{"formula": "CdBeGeS₃O", "sg": "P1", "case": "-1% isotropic strain within the (010) plane", "xc": "HSE06", "calculated lowest direct bandgap [eV]": 3.131}